First-principles data

compound  system  functional  remark  result
Si vacancy near the interface in a ZrO2/SiO2/Si(001) stack  in Si, 1.7 Å from interface 1 (upper Si(001) face in contact with SiO2), site coordinated by 4 Si  TASK  one site in one model; one charge is only metastable; a nearby site is lower; a lower state of another sort isn't counted; the defect moves or rebonds away from this site; includes a wider rearrangement of the stack; the same calculation in HSE06 missed its lab check  E(+2/+1) − EV, with EV of Si -0.11 eV
In on Si's site near the interface of SiO2 on Si(001) (model 3)  3.4 Å into the Si from interface 1  HISS  one site in one model; the same calculation in HSE06 missed its lab check  E(0/-1) − EV, with EV of Si 0.19 eV
interstitial H near the interfaces of HfO2 on an interfacial SiO2 layer on Si(110)  0.6 Å into the Si from interface 1, the upper (110) face of Si against SiO2, bonded to 1 Si at charge +1, bonded to 1 Si at charge -1  r2SCAN meta-GGA  one site in one model; a metastable level in HSE06; its depth differs with its charge; the same calculation in HSE06 missed its lab check  E(0/-1) − EV, with EV of Si 0.40 eV
interstitial H near the interface of Al2O3 on Si(001)  0.0 Å into the amorphous Al2O3 from interface 2, the lower (001) face of Si against Al2O3, bonded to 1 Si at charge +1, bonded to 1 Si at charge -1  HISS  one site in one model; one charge is only metastable; its rebonding leaves an atom further out short of a bond; the same calculation in HSE06 missed its lab check  E(0/-1) − EV, with EV of Si -0.35 eV
Si on Hf's site near the interface of Hf0.5Zr0.5O2/SiO2 on Si(001)  site bound to 6 O in a-Hf0.5Zr0.5O2, 0.9 Å away from interface 2, the first between SiO2 and Hf0.5Zr0.5O2  r2SCAN meta-GGA  one site in one model; one charge is only metastable; the glass itself may hold the carrier; not converged with the cell's size; the same calculation in HSE06 missed its lab check  E(0/-1) − EV, with EV of Si 1.68 eV
W substituting for Si near the interface between Si4O5N2 and Si(001)  1.4 Å deep in the a-Si4O5N2 layer measured from interface 2, bonded to 1 N and 3 O  TASK  one site in one model; the same calculation in HSE06 missed its lab check  E(+1/0) − EV, with EV of Si 0.35 eV
silicon vacancy close to the Si(111)/Si3N4 interface  Δz = 3.7 Å into Si from interface 1, site with coordination 4 (all Si)  HISS  one site in one model; one charge is only metastable; the defect moves or rebonds away from this site; the same calculation in HSE06 missed its lab check  E(+2/0) − EV, with EV of Si -0.13 eV; E(+1/0) − EV, with EV of Si -0.56 eV; E(-1/-2) − EV, with EV of Si 1.75 eV